Crystal & Symmetry & Case & Functional & Al-Co distance (in the most stable configuration found) [Å] \\
\hline
Cu & Fm-3m & Al-Co pair (Al on Cu's site and Co on Cu's site), 108-site supercell & r2SCAN & 2.55 \\